Simulation summary

* Si(001)-(2×1):Cl with rebonded SB steps, reaction H2(g) + Cl* → H* + HCl(g) (exchange with a surface group; the two bonds swap partners) at a surface Si atom that is rebonded to a step, 4.73 nm² cell: HSE06-D3(BJ)//r²SCAN+rVV10 (remark: not checked against measurements) activation barrier (from the adsorbed state) 2.00 eV, transition-state energy (relative to the separated reactants) 1.89 eV, reverse barrier (from the adsorbed products) 1.12 eV